At the PBEsol on HSE06 bands with spin–orbit coupling level, chalcopyrite BeGeAs2 shows a mean mobility of electrons over crystal directions at 300 K of 449.0 cm²/(V s), an electron mobility (⊥ c, 300 K) of 541.2 cm²/(V s), an electron mobility (∥ c, 300 K) of 264.5 cm²/(V s), an orientation-averaged mobility of holes at 300 K of 713.4 cm²/(V s), a hole drift mobility μp (⊥ c, T = 300 K) of 753.7 cm²/(V s) and a c-axis μp at 300 K of 632.7 cm²/(V s).